With r²SCAN, we obtain for the dilute limit of Cu doping in ZrTi₄N₆ (No. 63) a copper heat of solution of 1.06 eV, a solution energy of Cu at the solubility limit of 1.06 eV, a Cu-induced volume change per dopant atom of 1.1 Å3 and a change in heat of solution ΔH_sol on going from the elemental reference to saturation of 0.00 eV.
Calculations on the (0001) facet of Hf₂Zr₂Tl₂C₃ (No. 164) (slab: large) with BEEF-vdW, on RPBE's structures yield an adsorption energy ΔE_O calculated with the BEEF-vdW functional of 1.25 eV.
Calculations on Na₁₀TaGaP₆ (No. 8) with r²SCAN yield a magnetization M of 0.00 μ_B/atom.
With r²SCAN, we obtain for the (210) facet of ZrZnGe (No. 62) (slab: large) a hydrogen adsorption energy calculated with the r²SCAN functional of -0.30 eV.
Calculations on Cu₄Te₂SI (No. 121) with r²SCAN yield a mass density of 5.98 g/cm³, an E_hull (compound itself excluded from the hull) of 19 meV per atom, a cohesive energy of 3.20 eV/atom and a Fermi-level density of states of 0.44 per eV per atom.
With HSE06+D3, we obtain for SiB₂CP₂ (No. 36) a calculated Eg^dir of 1.85 eV, a mass density of 3.15 g/cm³ and an E_hull (compound itself excluded from the hull) of 181 meV per atom.
Calculations on the (001) facet of Li₄CaMg₂Si₂N₆ (No. 12) with r²SCAN yield a surface energy of 1.15 J/m^2.
Calculations on the (101) facet of CrTiN₂ (No. 141) with r²SCAN yield a surface energy of 2.10 J/m^2.